1. ε-InSe in P-6m2, Na substituting for Se (site 2 of 2), 1 in 16: HSE06+D3(BJ) calculated gap between the highest occupied and lowest unoccupied levels 0.000 eV
2. tantalum phosphide in I4_1md, S atom occupying a P lattice site, 1/18 substitution: r²SCAN-L calculated gap between the highest occupied and lowest unoccupied levels 0.000 eV
3. elpasolite cesium sodium lanthanum chloride in Fm-3m, Ca atom occupying a Na lattice site, 1/4 substitution: r²SCAN calculated gap between the highest occupied and lowest unoccupied levels 0.000 eV
4. Rb3RhF6 in P-1, neutral Rb monovacancy (7-fold site), supercell size: 30 atoms: DD-RSH-CAM calculated gap between the highest occupied and lowest unoccupied levels 4.405 eV, net spin magnetic moment per cell 1 Bohr magnetons, maximum local spin moment 0.825 Bohr magnetons
5. Ba3Rh2BiO9 in P-3m1, neutral O interstitial, 30-atom cell: r²SCAN calculated gap between the highest occupied and lowest unoccupied levels 0.000 eV
6. ordered In0.5Al0.5O in R-3m, neutral Al monovacancy, supercell size: 28 atoms: GGA-PBEsol calculated gap between the highest occupied and lowest unoccupied levels 0.000 eV
7. Al6Ge5 in R-3c, Ag atom occupying a Ge lattice site (6-fold site), 1/20 substitution: HSE calculated gap between the highest occupied and lowest unoccupied levels 0.000 eV
8. cesium hexachloroantimonate in R-3: evGW0@r²SCAN calculated gap between the highest occupied and lowest unoccupied levels 5.193 eV
9. Ga6AlAs4Sb3 in P1, neutral Al interstitial, supercell size: 28 atoms: HSE calculated gap between the highest occupied and lowest unoccupied levels 0.000 eV
10. BaBF5 in Pmn2_1, Ge atom occupying a B lattice site, 1/4 substitution: GW (G0W0 from r²SCAN) calculated gap between the highest occupied and lowest unoccupied levels 4.970 eV
11. 2H-tungsten ditelluride, Se atom occupying a W lattice site, 5.56% Se doping: HSE calculated gap between the highest occupied and lowest unoccupied levels 0.000 eV
12. 2H-SnS2 in P-3m1, Rh substituting for Sn, 1 in 9: BEEF-vdW calculated gap between the highest occupied and lowest unoccupied levels 0.000 eV